First-principles data

formula	space group	system	functional	result
CsRu2Se3	Cmcm, No. 63	transition: Néel	r2SCAN linear response	spin-wave velocity (linear response) 151.9 km s⁻¹
γ-TeO2	P212121, No. 19	-	DD-r2SCANH with spin-orbit coupling	DD-r²SCANH Eg(min. direct) − Eg(fundamental) 0.22 eV
NaGa2H7	P21, No. 4	-	DFT-r2SCAN	bulk modulus B0 6 GPa
ZrRhGa	P-62m	-	DFT-PBE	modulus of rigidity 41.9 GPa; Young modulus 115 GPa
Ni4Ga3Al	R3, No. 146	-	DFT-r2SCAN	total magnetic moment per atom 0.00 μB per atom
MnFeCo2	Fm-3m, No. 225	transition: Curie	r2SCAN linear response, Monte Carlo	TC (linear response) 1711 K
AgAl3As2Se2	P-4m2	-	DFT-HSE06	theoretical Eg 2.07 eV
L12 DyAl3	-	-	DFT-r2SCAN	bulk modulus B0 85 GPa